* Co2Se3, (0001) film, about 10 Å thick: rVV10 (remark: doubtful: the cells may differ in a second way, such as a distortion that only some of them made, so their differences needn't come from the stated change) near-Fermi-level density of states (DOS, window half-width ≈ 0.2 eV) 0.686 states/eV per atom
* Ta4Mo3 (space group R-3m), (0001) surface, 19.6 Å film: HSE03 near-Fermi-level density of states (DOS, window half-width ≈ 0.2 eV) 0.691 states/eV per atom